crystal  space group  system  method  result
tetragonal W4CoCuAl10  #123  substitutional Re on the W site (Re_{W}) (next to 8 Al and 4 Cu), doped with 12.5% rhenium  DFT-PBEsol  mean density of states in a window of roughly ±0.4 eV centred on EF 0.378 states/eV per atom; spin polarisation near the Fermi level -31.78 %; net magnetic moment of the simulation cell (spin only) 2.576 Bohr magnetons; maximum site-projected spin moment 1.140 Bohr magnetons
tetragonal Fe7Ir  #139  neutral Fe vacancy (V_{Fe}) (site 1 of 3), 32 atoms/cell  DFT-r2SCAN  mean density of states in a window of roughly ±0.4 eV centred on EF 0.662 states/eV per atom; spin polarisation near the Fermi level -52.53 %; net magnetic moment of the simulation cell (spin only) 78.14 Bohr magnetons; maximum site-projected spin moment 2.970 Bohr magnetons
monoclinic HfMoSn2Se8  #12  -  r2SCAN+rVV10  mean density of states in a window of roughly ±0.4 eV centred on EF 0.374 states/eV per atom; spin polarisation near the Fermi level 41.13 %; maximum site-projected spin moment 1.708 Bohr magnetons
Sc6RuBi2  P-62m  neutral Sc vacancy (12-fold site), 27-atom cell  r2SCAN+SOC  mean density of states in a window of roughly ±0.4 eV centred on EF 0.864 states/eV per atom
Ti2Pt2Se7Te  Pm  -  DFT-r2SCAN  mean density of states in a window of roughly ±0.4 eV centred on EF 0.338 states/eV per atom
La4CuO7  C2/m  Hf substituting for La (8-fold site), 1 in 12  DFT-HSE06  mean density of states in a window of roughly ±0.4 eV centred on EF 0.034 states/eV per atom
trigonal MnTi3C2As2  #156  -  DFT-HSE06  mean density of states in a window of roughly ±0.4 eV centred on EF 0.313 states/eV per atom; spin polarisation near the Fermi level -25.99 %; maximum site-projected spin moment 3.030 Bohr magnetons
MoSi2-type Ti2Pd  I4/mmm  W substituting for Pd, 1 in 9  r2SCAN+D3(BJ)-ATM  mean density of states in a window of roughly ±0.4 eV centred on EF 0.737 states/eV per atom